First-principles data

Compound & Case & Method & Remark & Result \\
\hline
clean (001) face of TiSi2 in the C54 structure & Ta atom (in Cl4Ta; bonded to 4 Cl, and to 2 Si and 2 Ti of the surface) of reacted TaCl5 (split into Cl4Ta (on Si and Ti) and Cl (on Ti)), θ = 0.64 nm⁻² & r²SCAN ΔSCF on r²SCAN+rVV10 geometries & its lab check passed, but had no case like this; the thin slab distorts; the surface is metastable, as it has a lower form; its calibration, in a metal, may not carry over; other products may be lower; less sure for a transition metal in a compound & Ta 4f7/2 BE (vs. EF, one-point calibration to experiment) 23.58 eV \\
Si0.5Ge0.5(100)-(2×1), with one H on each dimer atom, after adsorbing 1.6 O per nm² & reaction 1/2 O2(g) → O(surface), 1.23 nm² cell & r²SCAN+rVV10 & this method missed its lab check on metals; a rebuilt layer, which a real surface needn't reach; one random arrangement of the alloy & average reaction energy from zero to this coverage -3.68 eV; mean reaction energy between 0.8 nm⁻² and this coverage -3.75 eV \\